First-principles data

Calculations on PtPd2 (space group P-3m1) (+3% biaxial strain in the (0001) plane) with r2SCAN meta-GGA yield a min. optical phonon freq. at Γ (imag. as negative) of 86.38 cm⁻¹.
With MACE-MPA-0+D3(BJ) (machine-learned potential), we obtain for cubic CaSiO3 perovskite (space group Pm-3m) (+2% uniaxial strain along [001], other dimensions held) a min. optical phonon freq. at Γ (imag. as negative) of 211.2 cm⁻¹.
Calculations on Ti3V3C4Si2 (space group P3m1) with DFT (PBEsol) yield a min. optical phonon freq. at Γ (imag. as negative) of 97.12 cm⁻¹, a ρab (phonon-limited, 300 K) of 14.26 μΩ cm, a c-axis ρe-ph at room temperature of 58.04 μΩ cm, a dimensionless electron–phonon coupling λel-ph of 0.280 and a conduction-electron mean free path at room temperature of 11.30 nm.
Calculations on the La-Ni-Ag compound La₃NiAg₂ (space group P4/mmm, tetragonal) (in the unit cell of Y₃NiAg₂) with DFT (PBEsol) yield a min. optical phonon freq. at Γ (imag. as negative) of 42.44 cm⁻¹.
Calculations on Ge₂TeSe₄S₂ (space group C2, monoclinic) with DFT-LDA yield a min. optical phonon freq. at Γ (imag. as negative) of 60.77 cm⁻¹.
Calculations on the gold gallium sulfide AuGaS₂ (space group R3̄m, rhombohedral) with DFT (PBEsol) yield a min. optical phonon freq. at Γ (imag. as negative) of 66.90 cm⁻¹, a mean electronic dielectric constant ε∞ of 9.493, an average linear thermal expansion coefficient at room temperature of 6.755 10⁻⁶/K, a linear thermal expansivity normal to the c-axis at room temperature of 7.457 10⁻⁶/K, an αc at room temperature of 5.351 10⁻⁶/K and a thermodynamic Grüneisen parameter γth at room temperature of 0.741.
With DFT (PBEsol), we obtain for Ga2AlP2As (space group Cm) (+1.6% uniaxial strain along [100], other dimensions held) a min. optical phonon freq. at Γ (imag. as negative) of 64.98 cm⁻¹.
Calculations on potassium metagallate (space group P3̄m1, trigonal) with DFT (PBEsol) yield a min. optical phonon freq. at Γ (imag. as negative) of 95.75 cm⁻¹, a mean electronic dielectric constant ε∞ of 3.744, a lattice thermal conductivity at room temperature, averaged over x, y and z of 9.183 W/mK, a κph(300 K) perpendicular to the c axis of 9.781 W/mK, a c-axis lattice thermal conductivity at room temperature of 7.988 W/mK and a directionally averaged lattice thermal conductivity at room temperature without isotope scattering of 9.250 W/mK.
Calculations on Zn₂F₃I (space group Cm, monoclinic) with rVV10 yield a min. optical phonon freq. at Γ (imag. as negative) of -27.79 cm⁻¹.
With DFT (PBEsol), we obtain for NaSbSSe (space group R3m, rhombohedral) a min. optical phonon freq. at Γ (imag. as negative) of 77.89 cm⁻¹.
Calculations on the zinc cadmium aluminum iodide ZnCdAl₂I₈ (space group P1, triclinic) with rVV10 yield a min. optical phonon freq. at Γ (imag. as negative) of 25.49 cm⁻¹.
With SevenNet-0 (machine-learned potential), we obtain for Ca2CdAsSb (space group Cmc21) a min. optical phonon freq. at Γ (imag. as negative) of 37.81 cm⁻¹.
Calculations on bismuth orthoniobate (space group P2/c, monoclinic) with SevenNet-0+D3(BJ) (machine-learned potential) yield a min. optical phonon freq. at Γ (imag. as negative) of 60.19 cm⁻¹.
Calculations on SiGe (space group Fmmm, orthorhombic) (at p = 3 GPa) with Tersoff (force field) (remark: doubtful: it relaxed to a cell whose proportions differ from the given one's by over 8%) yield a min. optical phonon freq. at Γ (imag. as negative) of 199.6 cm⁻¹.
Experimentally, PbNb2O6 (phase not stated) has a refractive index of 2.6 (at 671 nm, greatest principal value). Calculations on PbNb2O6 (space group C2/m) with DFT (PBEsol) yield a min. optical phonon freq. at Γ (imag. as negative) of 54.56 cm⁻¹, a mean electronic dielectric constant ε∞ of 5.253 and a long-wavelength refractive index n∞ averaged over polarisation directions of 2.292.
With HSE06 hybrid DFT, we obtain for silver indium ditelluride (space group I4̄2d, tetragonal) (-2.4% biaxial strain parallel to (100), zero out-of-plane strain) a min. optical phonon freq. at Γ (imag. as negative) of 25.56 cm⁻¹.
Calculations on the potassium sodium fluoride KNa₄F₅ (space group R3̄m, rhombohedral) with PET-MAD-S 1.6 (machine-learned potential) yield a min. optical phonon freq. at Γ (imag. as negative) of 81.51 cm⁻¹.
Calculations on Heusler GaCo₂Fe with PET-OMat-S (machine-learned potential) yield a min. optical phonon freq. at Γ (imag. as negative) of 209.0 cm⁻¹.
Calculations on H₂P₂ZrO₆ (space group P3̄m1, trigonal) with r²SCAN+D3(BJ) yield a min. optical phonon freq. at Γ (imag. as negative) of -37.68 cm⁻¹.
With CHGNet 0.3.0 (machine-learned potential), we obtain for titanium(IV) selenide (space group Fd3̄m, cubic) (in the unit cell of TiS₂) a min. optical phonon freq. at Γ (imag. as negative) of -81.67 cm⁻¹.
Calculations on the magnesium gallium sulfide Mg₂Ga₂S₅ (space group P3̄m1, trigonal) with DFT-LDA yield a min. optical phonon freq. at Γ (imag. as negative) of 43.34 cm⁻¹.
Calculations on the scandium indium nitride Sc₃InN₄ (space group Pmmm, orthorhombic) (+1.2% (010) biaxial strain) with DFT (PBEsol) yield a min. optical phonon freq. at Γ (imag. as negative) of 115.1 cm⁻¹.
Calculations on Si₂CN₄ (space group Aea2, orthorhombic) with HSE06 hybrid DFT yield a min. optical phonon freq. at Γ (imag. as negative) of 103.7 cm⁻¹.
With r2SCAN meta-GGA, we obtain for the Sc-Ti-Fe compound ScTiFe₄ (space group F4̄3m, cubic) (remark: doubtful) a min. optical phonon freq. at Γ (imag. as negative) of 190.8 cm⁻¹.
Calculations on Ir₄P₄Te₃S (space group R3, rhombohedral) (-3% (0001) biaxial strain) with r2SCAN meta-GGA yield a min. optical phonon freq. at Γ (imag. as negative) of 118.5 cm⁻¹.
With r2SCAN meta-GGA, we obtain for the cesium silver oxide CsAgO₂ (space group C2/c, monoclinic) a min. optical phonon freq. at Γ (imag. as negative) of 47.81 cm⁻¹.
With optB88-vdW, we obtain for L12 AgPd₃ a min. optical phonon freq. at Γ (imag. as negative) of 134.3 cm⁻¹.
With HSE12s, we obtain for the Ti-Ni-Cu-Al compound TiNiCuAl (space group F4̄3m, cubic) (+0.5% (001) biaxial strain) a min. optical phonon freq. at Γ (imag. as negative) of 131.5 cm⁻¹.
With PET-OMat-S (machine-learned potential), we obtain for TaPdGe (space group P-6m2) a min. optical phonon freq. at Γ (imag. as negative) of 83.03 cm⁻¹.
With HSE06 hybrid DFT, we obtain for AlTi₂N MAX phase ([11̄00] axis strained uniaxially by +2%) a min. optical phonon freq. at Γ (imag. as negative) of 110.2 cm⁻¹.
Calculations on MoRe₂S₅Se (space group Cm, monoclinic) with rVV10 yield a min. optical phonon freq. at Γ (imag. as negative) of 89.76 cm⁻¹.
Calculations on C₄Te₆ (space group P2₁/c, monoclinic) with rVV10 yield a min. optical phonon freq. at Γ (imag. as negative) of 27.02 cm⁻¹.